First-principles data

r²SCAN run on CrOTe2Y (C2/m) finished: volume = 21.6 Å³ per atom
r²SCAN run on La6CS5 (C2/m) finished: volume = 25.0 Å³ per atom